DFT results

Crystal, Case, Method, Remark, "Log10 of the net rate per site in s⁻¹, ignoring competing reactions (150 °C)", "Log10 of the net rate per site in s⁻¹, ignoring competing reactions (250 °C)", "Log10 of the net rate per site in s⁻¹, ignoring competing reactions (350 °C)"
aminated monoclinic HfO₂(001) with 3.8 × 10¹⁴ cm⁻² bridging NH₂ and 3.8 × 10¹⁴ cm⁻² bridging OH, "reaction [C6H6N]* + HfCl4 → Cl* + [C6H6N]HfCl3 at a full inhibitor layer of aniline (bound by aniline + NH2* → C6H6N* + NH3; 3.8 per nm²), at a gas pressure of 10 Pa, in a 1.06 nm² simulation cell", transition-state theory on ωB97M-V//r²SCAN+rVV10, not checked against measurements; in the adsorbed product the ligand only bridges to the surface; no saddle was found; the products lie above the transition state; the slab has a lower form; with estimated vibrations, -4.6, -5.2, -3.8